Q: What does hybrid DFT (HSE06) give for Hf4BN2 (space group Cmcm)?
A: The density of states within about 0.4 eV of the Fermi level is 0.252 states/eV per atom.

Task: estimate the hybrid DFT (HSE06) result for Al2Pd (space group Fm-3m) (remark: doubtful).
Answer: density of states within about 0.4 eV of the Fermi level 0.285 states/eV per atom

Q: What does r²SCAN+rVV10 give for iron-site rhodium in Fe3Ge (space group Pm-3m) (1 of 24 replaced)?
A: The density of states within about 0.4 eV of the Fermi level is 0.508 states/eV per atom, the spin polarisation near the Fermi level is -11.44 %, the net spin moment of the cell is 60.47 μB and the largest spin moment on one atom is 2.794 μB.

Task: estimate the DFT (r2SCAN) result for cobalt-site aluminum in Co2La2Mg (space group P4/mbm) (1 of 12 replaced) (remark: doubtful).
Answer: density of states within about 0.4 eV of the Fermi level 0.957 states/eV per atom, spin polarisation near the Fermi level -27.87 %, net spin moment of the cell 7.959 μB and largest spin moment on one atom 1.642 μB